First-principles data

RuZn3, (100)-oriented slab, thickness t ≈ 7 Å
functional: DFT-HSE06
D(E) averaged from about 0.2 eV below to about 0.2 eV above EF: 0.458 states/eV per atom

Sr5Mg (space group R32)
functional: DFT-PBEsol
D(E) averaged from about 0.2 eV below to about 0.2 eV above EF: 1.226 states/eV per atom

keatite (SiO2) (space group P43212), F substituting for O (site 1 of 3), 1 in 24
functional: DFT-HSE06
calculated largest Eg near the Fermi energy: 3.294 eV
calculated E_LUMO − E_HOMO: 3.031 eV
total magnetization of the cell: 1 μ_B
measured: undoped SiO2 (α-quartz, P3121): band gap = 8.9 eV

NbRh (space group P4/mmm), cobalt at the niobium position, substitution level 1/16
functional: DFT-PBEsol
remark: doubtful
ΔE_sub: 0.14 eV

(111) Rb2ReI6 surface (space group Fm-3m), 13.0 Å thick
functional: DFT-HSE06
remark: not the ground state
calculated energy band gap: 2.20 eV

HfTiP (space group P31m), Mn substituting for Hf, 1 in 9
functional: DFT-PBEsol
ΔE_sub: 2.15 eV

YHfZn2 (space group P4/mmm), cadmium at the zinc position, substitution level 1/16
functional: GAM
remark: doubtful: it includes the strain energy of another functional's geometry
ΔE_sub: 0.49 eV

CaMg3Zn8 (space group Cm)
functional: DFT-PBEsol
D(E) averaged from about 0.4 eV below to about 0.4 eV above EF: 0.305 states/eV per atom

alpha-LaB3O6, indium at the boron position (3-fold site), substitution level 1/12
functional: r2SCAN+D4
remark: doubtful: the cell isn't fully relaxed
ΔE_sub: 4.15 eV

ZrVO4F (space group C2/m), hafnium at the vanadium position, substitution level 1/4
functional: v2-sregTM
remark: doubtful
calculated largest Eg near the Fermi energy: 1.992 eV

ordered Si3.5Ge1.5C2 (space group R3), neutral carbon vacancy defect (site 2 of 2), relative to the pure elements, supercell of 42 atoms
functional: AM05
remark: doubtful: it includes the strain energy of another functional's geometry
defect formation energy: 1.32 eV

Co2AlSiGe2 (space group P-4m2)
functional: DFT-r2SCAN
D(E) averaged from about 0.4 eV below to about 0.4 eV above EF: 0.543 states/eV per atom
mixing energy relative to CoSiGe and CoAlGe in the P4/nmm structure: -12.86 meV atom⁻¹

ScHfZn2 (space group P4/mmm), neutral scandium antisite on the zinc site, relative to the pure elements, supercell of 32 atoms
functional: DFT-PBEsol
defect formation energy: 1.72 eV

NaYP2O7 (space group P21), Zn substituting for Na, 1 in 4
functional: DFT-r2SCAN
remark: doubtful: it includes the strain energy of another functional's geometry
ΔE_sub: 4.11 eV

(101) CrPt5 surface (space group P4/mmm), 10.6 Å thick
functional: PET-OMat-S (machine-learned potential)
surface energy σ: 2.00 J/m^2

SrIrZnGa (space group R3m), neutral Ir vacancy, 32-atom cell
functional: r2SCAN+rVV10
D(E) averaged from about 0.4 eV below to about 0.4 eV above EF: 0.447 states/eV per atom